First-principles data

VCo5 (Cmmm, no. 65) by MEAM (force field) → volume 11.1 Å³ per atom
TaIrGe (Pnma, no. 62) by r2SCAN → volume 15.5 Å³ per atom